{"compound": "bismuth cadmium selenide (Bi₄CdSe₇)", "space_group": "P3̄m1", "method": "r2SCAN+rVV10", "field gradient Vzz (Cd) [×10²¹ V/m²]": 1.07, "field gradient's asymmetry (Cd)": 0.00}
{"compound": "InTaVO6", "space_group": "C2/c", "method": "r2SCAN+U", "field gradient Vzz (In) [×10²¹ V/m²]": 4.85, "field gradient's asymmetry (In)": 0.21, "quadrupole coupling size (In) [MHz]": 90.5, "highest NQR line (In) [MHz]": 15.0, "field gradient Vzz (Ta) [×10²¹ V/m²]": 15.7, "field gradient's asymmetry (Ta)": 0.80}
{"compound": "C9H12N4O4S", "space_group": "P-1", "method": "r2SCAN+rVV10", "field gradient Vzz (S) [×10²¹ V/m²]": 20.2, "field gradient's asymmetry (S)": 0.78, "quadrupole coupling size (S) [MHz]": 33.8, "highest NQR line (S) [MHz]": 18.6}
{"compound": "potassium lithium strontium hydride (KLi₂SrH₅)", "space_group": "P4/mmm", "method": "r2SCAN meta-GGA", "field gradient Vzz (K) [×10²¹ V/m²]": 1.71, "field gradient's asymmetry (K)": 0.00, "quadrupole coupling size (K) [MHz]": 2.49, "highest NQR line (K) [MHz]": 1.24, "field gradient Vzz (Li) [×10²¹ V/m²]": -0.015, "field gradient's asymmetry (Li)": 0.00}